Calculated properties

an isolated pair of neutral Mg and Br atoms (lowest electronic state found, head-on collision, by centre-of-mass energy) was studied in scalar-relativistic CCSD(T) (remark: not checked against measurements), where its turning-point distance for a collision energy of 3000 eV equals 0.3121 Å.
an isolated pair of neutral O and Ge atoms (lowest electronic state found, head-on collision, by centre-of-mass energy) was studied in scalar-relativistic r²SCAN (remark: not checked against measurements), where its turning-point distance for a collision energy of 1000 eV equals 0.3984 Å and its turning-point distance for a collision energy of 3000 eV equals 0.2548 Å.
Within scalar-relativistic LDA, a free pair of neutral neon and sodium atoms (lowest electronic state found, head-on collision, by centre-of-mass energy) (remark: not checked against measurements) is found to have a turning-point distance for a collision energy of 1 eV of 1.706 Å, a turning-point distance for a collision energy of 3 eV of 1.484 Å, a turning-point distance for a collision energy of 10 eV of 1.244 Å, a turning-point distance for a collision energy of 30 eV of 1.025 Å, a turning-point distance for a collision energy of 100 eV of 0.737 Å and a turning-point distance for a collision energy of 300 eV of 0.4957 Å.
a free pair of neutral neon and arsenic atoms (lowest electronic state found, head-on collision, by centre-of-mass energy) was studied in scalar-relativistic r²SCAN (remark: not checked against measurements), where its turning-point distance for a collision energy of 1 eV equals 2.186 Å, its turning-point distance for a collision energy of 3 eV equals 1.811 Å, its turning-point distance for a collision energy of 10 eV equals 1.378 Å, its turning-point distance for a collision energy of 30 eV equals 1.113 Å, its turning-point distance for a collision energy of 100 eV equals 0.868 Å and its turning-point distance for a collision energy of 300 eV equals 0.653 Å.
Within scalar-relativistic LDA, a free pair of neutral lithium and arsenic atoms (lowest electronic state found, head-on collision, by centre-of-mass energy) (remark: not checked against measurements) is found to have a turning-point distance for a collision energy of 1000 eV of 0.2748 Å and a turning-point distance for a collision energy of 3000 eV of 0.1634 Å.
a free pair of neutral krypton and palladium atoms (lowest electronic state found, head-on collision, by centre-of-mass energy) was studied in scalar-relativistic LDA (remark: not checked against measurements), where its turning-point distance for a collision energy of 1000 eV equals 0.656 Å and its turning-point distance for a collision energy of 3000 eV equals 0.4676 Å.
Within scalar-relativistic MP2, an isolated pair of neutral O and Y atoms (lowest electronic state found, head-on collision, by centre-of-mass energy) (remark: not checked against measurements) is found to have a turning-point distance for a collision energy of 1 eV of 1.315 Å, a turning-point distance for a collision energy of 3 eV of 1.279 Å, a turning-point distance for a collision energy of 10 eV of 1.186 Å, a turning-point distance for a collision energy of 30 eV of 1.039 Å, a turning-point distance for a collision energy of 100 eV of 0.839 Å and a turning-point distance for a collision energy of 300 eV of 0.644 Å.
Within scalar-relativistic ωB97M-V, a free pair of neutral magnesium and calcium atoms (lowest electronic state found, head-on collision, by centre-of-mass energy) (remark: not checked against measurements) is found to have a turning-point distance for a collision energy of 1 eV of 2.725 Å, a turning-point distance for a collision energy of 3 eV of 2.258 Å, a turning-point distance for a collision energy of 10 eV of 1.625 Å, a turning-point distance for a collision energy of 30 eV of 1.258 Å, a turning-point distance for a collision energy of 100 eV of 0.913 Å and a turning-point distance for a collision energy of 300 eV of 0.629 Å.
Within scalar-relativistic Hartree-Fock, a free pair of neutral rubidium and hafnium atoms (lowest electronic state found, head-on collision, by centre-of-mass energy) (remark: not checked against measurements) is found to have a turning-point distance for a collision energy of 300 eV of 0.936 Å, a turning-point distance for a collision energy of 1000 eV of 0.686 Å and a turning-point distance for a collision energy of 3000 eV of 0.507 Å.
an isolated pair of neutral Se and I atoms (lowest electronic state found, head-on collision, by centre-of-mass energy) was studied in scalar-relativistic Hartree-Fock (remark: not checked against measurements), where its turning-point distance for a collision energy of 1 eV equals 2.089 Å, its turning-point distance for a collision energy of 3 eV equals 1.964 Å, its turning-point distance for a collision energy of 10 eV equals 1.753 Å, its turning-point distance for a collision energy of 30 eV equals 1.507 Å, its turning-point distance for a collision energy of 100 eV equals 1.199 Å and its turning-point distance for a collision energy of 300 eV equals 0.928 Å.
Within scalar-relativistic Hartree-Fock, an isolated pair of neutral La and Tl atoms (lowest electronic state found, head-on collision, by centre-of-mass energy) (remark: not checked against measurements) is found to have a turning-point distance for a collision energy of 300 eV of 1.055 Å, a turning-point distance for a collision energy of 1000 eV of 0.792 Å and a turning-point distance for a collision energy of 3000 eV of 0.581 Å.
a free pair of neutral magnesium and titanium atoms (lowest electronic state found, head-on collision, by centre-of-mass energy) was studied in scalar-relativistic CCSD(T) (remark: not checked against measurements), where its turning-point distance for a collision energy of 1000 eV equals 0.4195 Å and its turning-point distance for a collision energy of 3000 eV equals 0.2638 Å.
a free pair of neutral silver and rhenium atoms (lowest electronic state found, head-on collision, by centre-of-mass energy) was studied in scalar-relativistic Hartree-Fock (remark: not checked against measurements), where its turning-point distance for a collision energy of 300 eV equals 0.969 Å, its turning-point distance for a collision energy of 1000 eV equals 0.734 Å and its turning-point distance for a collision energy of 3000 eV equals 0.540 Å.
a free pair of neutral oxygen and zirconium atoms (lowest electronic state found, head-on collision, by centre-of-mass energy) was studied in scalar-relativistic r²SCAN (remark: not checked against measurements; r2SCAN's free Zr atom has a configuration that isn't the lowest in CCSD(T)), where its turning-point distance for a collision energy of 1 eV equals 1.285 Å, its turning-point distance for a collision energy of 3 eV equals 1.252 Å, its turning-point distance for a collision energy of 10 eV equals 1.167 Å, its turning-point distance for a collision energy of 30 eV equals 1.028 Å and its turning-point distance for a collision energy of 100 eV equals 0.834 Å.
Within scalar-relativistic Hartree-Fock, a free pair of neutral beryllium and phosphorus atoms (lowest electronic state found, head-on collision, by centre-of-mass energy) (remark: not checked against measurements) is found to have a turning-point distance for a collision energy of 1 eV of 1.618 Å, a turning-point distance for a collision energy of 3 eV of 1.486 Å, a turning-point distance for a collision energy of 10 eV of 1.231 Å, a turning-point distance for a collision energy of 30 eV of 0.938 Å, a turning-point distance for a collision energy of 100 eV of 0.631 Å and a turning-point distance for a collision energy of 300 eV of 0.4305 Å.
an isolated pair of neutral Sc and Fe atoms (lowest electronic state found, head-on collision, by centre-of-mass energy) was studied in scalar-relativistic r²SCAN (remark: not checked against measurements), where its turning-point distance for a collision energy of 1 eV equals 1.441 Å, its turning-point distance for a collision energy of 3 eV equals 1.373 Å, its turning-point distance for a collision energy of 10 eV equals 1.251 Å, its turning-point distance for a collision energy of 30 eV equals 1.093 Å, its turning-point distance for a collision energy of 100 eV equals 0.879 Å and its turning-point distance for a collision energy of 300 eV equals 0.689 Å.
a free pair of neutral helium and krypton atoms (lowest electronic state found, head-on collision, by centre-of-mass energy) was studied in scalar-relativistic MP2 (remark: the same calculation in r2SCAN missed its lab check on noble gases' repulsion below 80 eV; less sure, as one determinant describes the pair poorly), where its turning-point distance for a collision energy of 30 eV equals 0.949 Å.
Within scalar-relativistic MP2, a free pair of neutral chromium and palladium atoms (lowest electronic state found, head-on collision, by centre-of-mass energy) (remark: not checked against measurements; less sure, as one determinant describes the pair poorly) is found to have a turning-point distance for a collision energy of 1 eV of 1.832 Å, a turning-point distance for a collision energy of 3 eV of 1.700 Å and a turning-point distance for a collision energy of 10 eV of 1.482 Å.
Within scalar-relativistic LDA, a free pair of neutral argon and tin atoms (lowest electronic state found, head-on collision, by centre-of-mass energy) (remark: not checked against measurements) is found to have a turning-point distance for a collision energy of 1000 eV of 0.590 Å and a turning-point distance for a collision energy of 3000 eV of 0.3985 Å.
a free pair of neutral boron and selenium atoms (lowest electronic state found, head-on collision, by centre-of-mass energy) was studied in scalar-relativistic MP2 (remark: not checked against measurements), where its turning-point distance for a collision energy of 1000 eV equals 0.3526 Å and its turning-point distance for a collision energy of 3000 eV equals 0.2111 Å.
a free pair of neutral chromium and xenon atoms (lowest electronic state found, head-on collision, by centre-of-mass energy) was studied in scalar-relativistic Hartree-Fock (remark: not checked against measurements), where its turning-point distance for a collision energy of 1000 eV equals 0.621 Å and its turning-point distance for a collision energy of 3000 eV equals 0.4407 Å.
Within scalar-relativistic LDA, a free pair of neutral krypton and ruthenium atoms (lowest electronic state found, head-on collision, by centre-of-mass energy) (remark: not checked against measurements) is found to have a turning-point distance for a collision energy of 1000 eV of 0.646 Å and a turning-point distance for a collision energy of 3000 eV of 0.4633 Å.
an isolated Ru⁰–Ru⁰ atom pair (lowest electronic state found, head-on collision, by centre-of-mass energy) was studied in scalar-relativistic MP2 (remark: not checked against measurements), where its turning-point distance for a collision energy of 100 eV equals 1.113 Å, its turning-point distance for a collision energy of 300 eV equals 0.906 Å and its turning-point distance for a collision energy of 1000 eV equals 0.686 Å.
a free pair of neutral strontium and hafnium atoms (lowest electronic state found, head-on collision, by centre-of-mass energy) was studied in scalar-relativistic r²SCAN (remark: not checked against measurements), where its turning-point distance for a collision energy of 300 eV equals 0.934 Å, its turning-point distance for a collision energy of 1000 eV equals 0.689 Å and its turning-point distance for a collision energy of 3000 eV equals 0.510 Å.